DFT results

PET-OMAD-S+D3(BJ) (machine-learned potential) predicts that TiSiC2 (space group P3m1, no. 156) (+3.6% biaxial strain parallel to (0001)) has an E(ε) − E(0) of 30.61 meV per atom and a ⟨σ∥⟩ (tension positive) of 11.35 GPa. r²SCAN predicts that Y2HgP2Br2 (space group R3m) has a mean atomic volume of 29.7 Å³ per atom. BKS (force field) gives alpha-quartz SiO2 (space group P3121) (+2% biaxial strain in the (0001) plane) a lowest zone-center optical phonon frequency (negative if imaginary) of 158.6 cm⁻¹. GGA-PBEsol gives KMgHBr2 (space group Pmmm, no. 47) (fixed RbMgHBr2 cell) a static k value of 11.2.